Simulation summary

Pb2LiRbS3 (space group Cm, no. 8) was studied in HSE12s+SOC, where its V/N equals 32.3 Å³ per atom.

GaRe2C (space group C2/m, no. 12) was studied in rev-vdW-DF2 (remark: doubtful: it includes the strain energy of another functional's geometry), where its energy difference ΔE with respect to the P63/mmc phase equals -16.60 meV atom⁻¹.

Within r²SCAN, Os2LaGe2 (space group I4/mmm, no. 139) is found to have an elastic stiffness coefficient c33 of 189.5 GPa, an elastic stiffness coefficient c44 of 70.65 GPa, a ν (Hill average) of 0.283, a polycrystalline longitudinal sound velocity of 4.396 km s⁻¹, a transverse wave speed cT in a polycrystalline solid of 2.417 km s⁻¹ and a θD from the mean sound velocity of 301.2 K.

Within SevenNet-l3i5 (machine-learned potential), MgHg2S3 (space group Cm) (Cm order) is found to have an incompressibility of 47 GPa.

Within PET-OMat-S (machine-learned potential), NiTiGe (space group P-62m, no. 189) is found to have an elastic stiffness coefficient c44 of 97.00 GPa, a ν (Hill average) of 0.300, a polycrystalline longitudinal sound velocity of 5.900 km s⁻¹, a transverse wave speed cT in a polycrystalline solid of 3.152 km s⁻¹ and a θD from the mean sound velocity of 435.2 K.

Within GGA-PBEsol, BiTi2Sb3 (space group Fmm2, no. 42) is found to have a ΔHf of -0.40 eV atom⁻¹.

Ni2PtCo3FeMn (space group P2/m, no. 10) (+2.4% biaxial strain in the (001) plane) was studied in PET-OMat-S (machine-learned potential), where its V/N equals 12.2 Å³ per atom.

Within GGA-PBEsol, Ni6Fe5Mn (space group Cmmm, no. 65) is found to have a theoretical energy band gap of 0.00 eV.